Computed values

formula  symmetry  case  method  formation energy E<sub>f</sub> [eV]
Cd2Zn3S5  C2  neutral Cd vacancy, Cd-rich  r2SCAN+rVV10  4.3